formation of Cl⁻ and neutral AlCl2(py) by DEA to AlCl3(py) in the gas phase, py: pyridine by r²SCAN-D4//ωB97X-D3(BJ) (remark: not checked against measurements) => thermochemical onset at 0 K 1.65 eV
HfZrO4 [Cmmm], Fe on Hf's site by r²SCAN with HSE06 band edges (remark: less sure for a partly filled d or f shell; a charge may not be stable; the carriers may be the host's own; the host's gap may be too narrow; this method missed its lab check) => ε(3−/2−) − Ev 5.14 eV, Ec − ε(3−/2−) 0.16 eV
amorphous HfO2 with 6.7×10¹⁴ OH/cm², RuO4 adsorbed, 1.19 nm² supercell by rev-vdW-DF2//r²SCAN+rVV10 (remark: not checked against measurements; a structure isn't fully relaxed; one patch of a glass that a learned potential made) => energy change on adsorption of the intact molecule (negative if bound) -0.65 eV
In-Zn-O in the amorphous phase (In:Zn at. ratio 1:1), O atom (bonded to 3 In and 1 Zn; 2.53 Å from the defect) at interstitial H (charge -1; as H on metal; nearest metals In at 1.8 Å, Zn at 1.9 Å, In at 2.5 Å, In at 2.8 Å and Zn at 2.8 Å) by r2SCAN (remark: not checked against measurements; a learned potential made the glass; usually not the lowest form at this charge; without the cell's charged background, about 0.2 eV higher per unit of positive charge; with the core hole its sign may differ) => O 1s BE shift (initial state only) vs. mean O BE of the defect-free film 0.46 eV, initial-state chemical shift of the O 1s XPS binding energy from the same atom's defect-free value -0.03 eV